Computed values

| formula | symmetry | method | calculated bandgap [eV] |
|---|---|---|---|
| orthorhombic Hf3NbO8 | No. 65 | LDA | 0.00 |
| triclinic CsH5O8P2 | No. 2 | HSE06 | 7.66 |